DFT results

With RPA@r2SCAN, we obtain for cubic BNbO₄ in F4̄3m, cubic an enthalpy of formation of -2.53 eV per atom.
With PBEsol, we obtain for InAl3Ga2N6 in Cm (+1.5% biaxial strain in the (001) plane) a volume of 11.7 Å³ per atom.
With HSE06, we obtain for GaB2N2As in P3m1 an average DOS within approximately ±0.4 eV of the Fermi level of 0.113 states/eV per atom.
With r2SCAN+SOC, we obtain for rhombohedral BaPdCdGa in R3m, rhombohedral an average DOS within approximately ±0.2 eV of the Fermi level of 0.574 states/eV per atom and an average vF of 5.079 10⁵ m/s.
With r²SCAN, we obtain for trigonal In₂AlAs₃ in P3m1, trigonal a volume of 26.5 Å³ per atom.
With HSE06, we obtain for rhombohedral CaMgPH in R3̄m, rhombohedral (+1% isotropic strain within the (112̄0) plane) a lowest optical-branch frequency at the BZ center (negative for an imaginary mode) of 119.5 cm-1.
Calculations on rhombohedral LaPd₂In in R3̄m, rhombohedral with LDA yield an average DOS within approximately ±0.2 eV of the Fermi level of 0.519 states/eV per atom and an average vF of 5.633 10⁵ m/s.
With r2SCAN+SOC, we obtain for rhombohedral In₂B₃As₂Sb₃ in R3m, rhombohedral a calculated E_gap of 0.00 eV.
With PET-OMAD-S+D3(BJ) (machine-learned potential), we obtain for triclinic Hf₂ZrTiS₄Se₄ in P1, triclinic a volume of 20.6 Å³ per atom.
With HSE06, we obtain for tetragonal MgIn₂GeN₄ in I4̄2m, tetragonal (-1% isotropic strain within the (100) plane) a unit cell dimension c of 9.172 angstrom, a density of 5.932 g cm⁻³, an average nearest-neighbor distance of 1.967 angstrom, a distance from germanium to the closest atom in its first coordination shell of 1.870 angstrom, a maximum first-shell bond length around germanium of 1.870 angstrom and a strain perpendicular to the (100) plane of 1.100 %.
Calculations on tetragonal BaYSe₂F in P4/mmm, tetragonal with PET-MAD-S 1.6+D3(BJ) (machine-learned potential) (remark: without LO-TO splitting) yield a highest-frequency Γ mode without LO–TO splitting of 433 cm-1.
With r²SCAN, we obtain for CuNi5B6 in Cm a lowest optical-branch frequency at the BZ center (negative for an imaginary mode) of 157.1 cm-1.